DFT results

Task: estimate the PBEsol result for BiNaTe₂ in R3m.
Answer: incompressibility 30 GPa

Q: What does PET-OMat-S (machine-learned potential) give for GaYN₂ in R3m?
A: The incompressibility is 119 GPa.

Task: estimate the PBEsol result for Ga₂La₃ in I4/mmm.
Answer: incompressibility 40 GPa

Task: estimate the PBEsol result for Cu₆ZnMg₂Ba₃ in C2/m.
Answer: incompressibility 43 GPa

Task: estimate the PBEsol result for PdSr₂Ge in Amm2.
Answer: incompressibility 40 GPa

Q: What does rVV10 give for ZnAt₂ in P4₂/nmc?
A: The incompressibility is 19 GPa.

Task: estimate the PET-OMat-S (machine-learned potential) result for AlMoTi₂ in P4/mmm.
Answer: incompressibility 130 GPa

Task: estimate the PET-MAD-S 1.6+D3(BJ) (machine-learned potential) result for TiSi₂C₃ in P6₃mc.
Answer: incompressibility 199 GPa

Q: What does PET-OMat-S (machine-learned potential) give for In3GaSb4 in I-42m?
A: The incompressibility is 37 GPa.

Task: estimate the PBEsol result for TiHfSi in Fmmm.
Answer: incompressibility 146 GPa

Q: What does BEEF-vdW give for CaBaPF in P4/nmm?
A: The incompressibility is 34 GPa.

Q: What does PET-OMat-S (machine-learned potential) give for YScInN3 in Imm2?
A: The incompressibility is 161 GPa.

Task: estimate the PET-MAD-S 1.6 (machine-learned potential) result for K₂Cs₂H₃Br in Pmmm.
Answer: incompressibility 12 GPa

Q: What does PBEsol give for NiRuZrSi₂ in I4̄m2?
A: The incompressibility is 198 GPa.

Q: What does PET-OMat-S (machine-learned potential) give for TiNi6Si4 in P-6m2?
A: The incompressibility is 182 GPa.

Q: What does SevenNet-0 (machine-learned potential) give for Fe2AlGa3 in C2 (remark: doubtful: it relaxed to a cell whose proportions differ from the given one's by over 8%)?
A: The incompressibility is 120 GPa.